With transition-state theory on optB88-vdW//r2SCAN+rVV10, we obtain for the reaction Hf(NMe2)4 → Hf(NMe2)3* + NMe2* (Hf(NMe2)4 = tetrakis(dimethylamido)hafnium) at a full inhibitor layer of butanethiol (bound by BuSH → C4H9S* + H*; 0.8 per nm²) on bare amorphous HfO2 (1.19 nm² cell, gas at 10 Pa) (remark: not checked against measurements; an unconfirmed saddle; one patch of a glass that a learned potential made; with estimated vibrations) an Arrhenius parameter Ea for the rate constant from the adsorbed state at 250 °C of 1.17 eV, a log10 of the rate constant from the adsorbed state in s⁻¹ at 250 °C of 1.9, a base-10 logarithm of the reverse rate coefficient in s⁻¹ at 250 °C of 9.1 and a log10(r_fwd / s⁻¹) per site at 250 °C, reverse reaction neglected of 1.9.

With r2SCAN+rVV10, we obtain for an inhibitor layer of butanethiol (bound by BuSH → C4H9S* + ½ H2) on H/Ru(0001) (θ = 1 ML, fcc hollows) (lateral cell area: 1.57 nm²) (remark: this method missed its lab check on layers' densities and losses; the full layer is unfavourable at 200 °C and 100 Pa; this layer may not form) a θ_sat, until sites run out or further molecules gain over 0.5 eV less than the first of 4.4 molecules per nm².

With transition-state theory on r2SCAN+rVV10, we obtain for tricarbonyl(trimethylenemethane)ruthenium adsorbed on a full inhibitor layer of (dimethylamino)dimethyl(octyl)silane (bound by SiMe2(nOct)(NMe2) → SiC12H28N* + ½ H2; 1.1 per nm²), less one molecule per cell, on clean TiN(100) (1.78 nm² surface unit cell, gas-phase pressure of 10 Pa) (remark: not checked against measurements; its electronic state is in doubt; with estimated vibrations) a log10 of the equilibrium fractional coverage by the intact molecule at 250 °C, ignoring reactions of 0.0.

Calculations on the reaction [C4H9S]* + MoOF4 → F* + [C4H9S]MoOF3* at a full inhibitor layer of butanethiol (bound by BuSH → C4H9S* + ½ H2; 6.1 per nm²) on clean W(110) surface (1.48 nm² surface unit cell, gas-phase pressure of 10 Pa) with transition-state theory on rev-vdW-DF2//r2SCAN+rVV10 (remark: not checked against measurements; from a constrained structure, not a true saddle; the adsorbed precursor is ionized, so this holds only at about one per cell; the top may be a constrained point on the way into the layer; with estimated vibrations) yield a log10 of the rate constant from the adsorbed state in s⁻¹ at 400 °C of -5.8.

Calculations on an inhibitor layer of (3-aminopropyl)triethoxysilane (bound by APTES + H* → SiC7H18NO2* + C2H6O) on a-Al2O3 (7.2 OH/nm²) (lateral cell area: 1.11 nm²) with HSE06-D3(BJ)//r2SCAN+rVV10 (remark: r2SCAN+rVV10 missed its lab check on layers' densities and losses; one more molecule would fit; one patch of a glass that a learned potential made; the slab has a lower form) yield a θ_sat, until sites run out or further molecules gain over 0.9 eV less than the first of 0.9 molecules per nm².

Calculations on the reaction C4H7O2* + H2 → nPrCOOH + H* at a full inhibitor layer of butanoic acid (bound by nPrCOOH + OH* → C4H7O2* + H2O; 0.7 per nm²) on methylated amorphous SiO2 with 2.8 Si-CH3/nm² and 1.4 OH/nm² (model of SiOCH) (lateral cell area: 1.45 nm²) with rev-vdW-DF2//r2SCAN+rVV10 (remark: r2SCAN+rVV10 missed its lab check on layers' densities and losses; one patch of a glass that a learned potential made; the slab may have a lower form) yield a barrier height measured from the adsorbed state of 1.48 eV, a ΔE‡ relative to the separated reactants of 1.37 eV, a ΔEr for forming the adsorbed products from the non-interacting reactants of 0.53 eV, a net reaction energy with reactants and products at infinite separation of 1.07 eV and a reaction energy for desorption of the gaseous product of 0.54 eV.

With transition-state theory on rev-vdW-DF2//r2SCAN+rVV10, we obtain for the reaction HfCp(OMe)3 → Hf(C5H5)(OMe)2* + OMe* (HfCp(OMe)3 = (cyclopentadienyl)trimethoxohafnium) at a full inhibitor layer of acetic acid (bound by AcOH → C2H3O2* + ½ H2; 6.7 per nm²) on clean Cu(111) surface (1.48 nm² surface unit cell, gas-phase pressure of 10 Pa) (remark: not checked against measurements; an unconfirmed saddle; the inhibitors move aside, over an unknown barrier; with estimated vibrations) an Arrhenius parameter Ea for the rate constant from the adsorbed state at 250 °C of 2.24 eV, a log10 of the rate constant from the adsorbed state in s⁻¹ at 250 °C of -11.1, a base-10 logarithm of the reverse rate coefficient in s⁻¹ at 250 °C of -2.7 and a log10 of the reactive sticking coefficient at 250 °C of -26.9.